First-principles data

amorphous InGaZnO4 of low density (5.53 g/cm³), In atom (bonded to 5 O; 3.59 Å from the defect) at interstitial H (charge -1; as a hydroxyl; nearest metals Zn at 2.4 Å, Zn at 2.5 Å, Zn at 2.7 Å, In at 3.2 Å and Ga at 3.3 Å) by DFT (r2SCAN) (remark: not checked against measurements; a learned potential made the glass; it may ionize in a larger cell; metals trap two of the electrons, and in HSE06 such forms are almost never as stable as charge +1; includes a lasting rearrangement of the glass; without the cell's charged background, about 0.2 eV higher per unit of positive charge; with the core hole its sign may differ) → initial-state In 1s binding-energy shift (relative to its element's mean in the defect-free film) 0.18 eV, initial-state In 1s binding-energy shift (relative to the same atom without the defect) -0.03 eV